1. Bi2PdPtSr in #11: r2SCAN+rVV10 volume-specific absorption cross-section σ_abs/V of a small sphere in H₂O (400–700 nm) 22 μm²/μm³, volume-specific absorption cross-section σ_abs/V of a small sphere in H₂O (700–1350 nm) 7.0 μm²/μm³